{"formula": "Sr2LaCu2GaO7(100) slab", "sg": "Ima2, #46", "case": "outermost layer a half-occupied layer of La, subsurface 2 O", "xc": "r²SCAN", "remark": "The ionisation energy lies outside the usual range, so it may be wrong", "local magnetic moment of the topmost Cu atoms [μB]": 0.51}